Calculated properties

r2SCAN+U gives B4 Ni1 O10 Sc2 [P2_1/c] a 3d orbital population per Ni atom (occupied states) of 8.2, a Ni 3d-band center vs. VBM (occupied states) of -2.63 eV, a 3d orbital population per Sc atom (occupied states) of 1.1, a Sc 3d-band center vs. VBM (occupied states) of -3.44 eV, a 2p orbital population per B atom (occupied states) of 1.0 and a B 2p-band center vs. VBM (occupied states) of -6.16 eV.
r2SCAN+rVV10 predicts that Cr1 Te8 Ti4 [C2/m] has a 5p orbital population per Te atom (occupied states) of 4.4 and an occupied Te 5p band centre relative to E_F of -3.11 eV.
DFT-r2SCAN predicts that O5 Rb1 Sb1 Sr2 [Immm] has a 2p orbital population per O atom (occupied states) of 5.2 and an O 2p-band center vs. VBM (occupied states) of -1.62 eV.
DFT-r2SCAN gives Mg1 Pt6 Ti5 [Immm] a 3d orbital population per Ti atom (occupied states) of 2.9, an occupied Ti 3d band centre relative to E_F of -2.29 eV, a 5d orbital population per Pt atom (occupied states) of 8.9 and an occupied Pt 5d band centre relative to E_F of -4.19 eV.
r2SCAN+rVV10 gives Bi1 Ti1 [P4/nmm] a 3d orbital population per Ti atom (occupied states) of 2.9, an occupied Ti 3d band centre relative to E_F of -1.03 eV, a 6s orbital population per Bi atom (occupied states) of 1.8, an occupied Bi 6s band centre relative to E_F of -10.74 eV, a 6p orbital population per Bi atom (occupied states) of 3.4 and an occupied Bi 6p band centre relative to E_F of -2.49 eV.
DFT-r2SCAN gives La10Al4Ge11 [C2/m] a 5d orbital population per La atom (occupied states) of 2.2, an occupied La 5d band centre relative to E_F of -1.94 eV, a 4f orbital population per La atom (occupied states) of 0.1, an occupied La 4f band centre relative to E_F of -1.46 eV, a 3p orbital population per Al atom (occupied states) of 2.0 and an occupied Al 3p band centre relative to E_F of -2.80 eV.
r2SCAN+rVV10 gives Rb3 S3 Sc1 [C2/m] a 4p orbital population per Rb atom (occupied states) of 6.0, a Rb 4p-band center vs. VBM (occupied states) of -10.10 eV, a 3d orbital population per Sc atom (occupied states) of 1.7, a 3p orbital population per S atom (occupied states) of 5.1 and a S 3p-band center vs. VBM (occupied states) of -0.84 eV.
DFT-r2SCAN predicts that In2 Mg1 Rh4 Sc1 [P4/mmm] has a 5p orbital population per In atom (occupied states) of 2.3 and an occupied In 5p band centre relative to E_F of -3.26 eV.
r2SCAN+U gives Ca1 Mn1 O8 P2 Sr1 [P-1] a 3d orbital population per Mn atom (occupied states) of 5.2, a Mn 3d-band center vs. VBM (occupied states) of -2.10 eV, a 3p orbital population per P atom (occupied states) of 1.0, a P 3p-band center vs. VBM (occupied states) of -5.74 eV, a 2p orbital population per O atom (occupied states) of 5.1 and an O 2p-band center vs. VBM (occupied states) of -3.49 eV.
DFT-r2SCAN gives Y8NiGa2 [C2/m] a 4d orbital population per Y atom (occupied states) of 2.1, an occupied Y 4d band centre relative to E_F of -1.36 eV, a 3d orbital population per Ni atom (occupied states) of 8.8, an occupied Ni 3d band centre relative to E_F of -2.08 eV, a 4s orbital population per Ga atom (occupied states) of 1.2 and an occupied Ga 4s band centre relative to E_F of -6.33 eV.
DFT-r2SCAN predicts that Ca2 Ga4 Ir3 Ni1 [P-4m2] has a 3d orbital population per Ni atom (occupied states) of 8.9, an occupied Ni 3d band centre relative to E_F of -1.66 eV, a 5d orbital population per Ir atom (occupied states) of 8.3, an occupied Ir 5d band centre relative to E_F of -2.57 eV, a 4s orbital population per Ga atom (occupied states) of 1.2 and an occupied Ga 4s band centre relative to E_F of -7.00 eV.
DFT-r2SCAN gives Ir1 La2 Rh3 Sn4 [P-4m2] a 5d orbital population per Ir atom (occupied states) of 8.1, an occupied Ir 5d band centre relative to E_F of -2.68 eV, a 5s orbital population per Sn atom (occupied states) of 1.3, an occupied Sn 5s band centre relative to E_F of -7.95 eV, a 5p orbital population per Sn atom (occupied states) of 2.6 and an occupied Sn 5p band centre relative to E_F of -3.17 eV.